Calculated properties

The band of the O-H stretch of weakly hydrogen-bonded OH bonded to Si (the higher in wavenumber of 2 such; 2 modes per cell) at the reacting site before the step O-H* + SiMe3(OMe) → O-SiMe2(OMe)* + CH4 on α-cristobalite SiO2(101) with 4.9 single silanols per nm² (1.6 nm² cell) was studied in rev-vdW-DF2, where its mean bond length ⟨r⟩ of the stretching bonds equals 0.976 Å.